Simulation summary

compound & system & method & remark & log10 of the uptake rate on TiN(100) over that on SiO2 at 150 °C & log10 of the uptake rate on TiN(100) over that on SiO2 at 250 °C & log10 of the uptake rate on TiN(100) over that on SiO2 at 350 °C \\
\hline
bare TiN(100) versus amorphous SiO2 with 4.1 OH per nm² & initial uptake of Hf(NO3)4 with no inhibitor, precursor at 10 Pa & transition-state theory on rev-vdW-DF2//r2SCAN+rVV10 (no better than guessing on published processes) & this method missed its lab check on sticking probabilities; first steps on ideal surfaces, not a film's selectivity; one patch of a glass that a learned potential made; the slab has a lower form; this approach missed its lab check on selectivity; uptake on TiN(100) may be too high & 4.7 & 5.0 & 5.2 \\